GeSi3O8 [Cmmm], under biaxial strain of -0.8% in the (001) plane
functional: DFT (PBEsol)
distance from silicon to the furthest atom in its first coordination sphere: 1.826 angstrom
ε⊥ (normal to the (001) plane): 0.452 %

PdNi3Ge2Si2 [Pm], under biaxial strain of -1% in the (001) plane
functional: DFT (PBEsol)
distance from silicon to the furthest atom in its first coordination sphere: 2.704 angstrom
ε⊥ (normal to the (001) plane): 1.011 %